According to DFT-PBEsol, SrAu2Sb2 [P21/m] has a resistivity ρ at 300 K of 43.2 micro-ohm cm.